Computed values

formula  case  theory  remark  ¹⁷O QCC (C_Q) [MHz]
amorphous InGaZnO4  O atom (bonded to 2 In and 1 Zn; 2.37 Å from the defect) at interstitial H (charge +1; as a hydroxyl; nearest metals Zn at 2.3 Å, Zn at 2.5 Å, In at 2.5 Å, In at 2.6 Å and In at 2.8 Å)  LAK on r²SCAN geometries  such values missed their lab check; a learned potential made the glass  2.77
amorphous gallium zinc oxide with an atomic Ga:Zn ratio of 1:2  O atom (bonded to 2 Ga and 1 Zn at 1.85 to 2.01 Å), melt-quench model no. 2, without defects  HSE06 on r²SCAN geometries  such values missed their lab check; a learned potential made the glass  5.14